- C diffusion along the Σ7 (321)[-111] symmetric tilt grain boundary in fcc Rh: DFT (PBEsol) (remark: the same calculation in r2SCAN missed its lab check) C interstitial migration barrier along [-111] 0.56 eV, C interstitial migration barrier along [1-45] 0.94 eV